DFT results

Pd-Cu-In compound PdCu2In [P4/mmm], neutral V_In, 32-atom supercell / r2SCAN+SOC / mean density of states in a window of roughly ±0.4 eV centred on EF: 0.321 states/eV per atom
ScRhPt2 [P4/mmm], W substituting for Sc, 1 in 8 / hybrid DFT (HSE06) / mean density of states in a window of roughly ±0.4 eV centred on EF: 0.536 states/eV per atom
chromium titanium niobium nitride Cr2TiNbN4 [P1], S_N (site 5 of 8), 1 out of 16 / DFT (r2SCAN) / mean density of states in a window of roughly ±0.4 eV centred on EF: 0.351 states/eV per atom / degree of spin polarisation around EF: -1.43 % / net spin magnetic moment per cell: 0.150 μ_B / max. atomic spin moment ms: 2.641 μ_B
vanadium carbide V4C3 [Cmmm], neutral v_V (5-fold site), 28-atom supercell / DFT (r2SCAN) / mean density of states in a window of roughly ±0.4 eV centred on EF: 0.528 states/eV per atom
Sr2NiCu3Si2 [P3m1], neutral B interstitial, 32-atom cell / r2SCAN+rVV10 / mean density of states in a window of roughly ±0.4 eV centred on EF: 0.363 states/eV per atom
Y8Ge3PS4 [R-3m], neutral S-on-Ge antisite, 32-atom cell / DFT (r2SCAN) / mean density of states in a window of roughly ±0.4 eV centred on EF: 0.231 states/eV per atom
Ag-Cu compound AgCu [P4mm], Li_Ag (site 2 of 5), 1 out of 20 / r2SCAN+SOC / mean density of states in a window of roughly ±0.4 eV centred on EF: 0.274 states/eV per atom
indium selenide In3Se4 [R-3m], S_Se (3-fold site), 1 out of 16 / rVV10 / mean density of states in a window of roughly ±0.4 eV centred on EF: 0.208 states/eV per atom
AgAl5 [P3m1], In substituting for Al (site 6 of 10), 1 in 40 / DFT (LDA) / mean density of states in a window of roughly ±0.4 eV centred on EF: 0.377 states/eV per atom
Mg-Rh-Pd-Ga compound MgRhPdGa [F-43m], neutral V_Mg, 32-atom supercell / r2SCAN+D3(BJ) / mean density of states in a window of roughly ±0.4 eV centred on EF: 0.283 states/eV per atom
W-Ir-Pt compound W2Ir5Pt [Amm2], neutral V_W (site 2 of 2), 32-atom supercell / hybrid DFT (HSE06) / mean density of states in a window of roughly ±0.4 eV centred on EF: 0.429 states/eV per atom
titanium sulfide Ti2S3 [R-3], Cl_S, 1 out of 18 / hybrid DFT (HSE06) / mean density of states in a window of roughly ±0.4 eV centred on EF: 0.347 states/eV per atom